LiAg₂UCl₈ [P2/m]
functional: r²SCAN+rVV10
modulus of the U atomic spin moment with SO coupling: 1.04 Bohr magnetons